Calculated properties

- HfZrO4 (I41/a): PBE energy per atom referenced to the Pc structure 13.75 meV atom⁻¹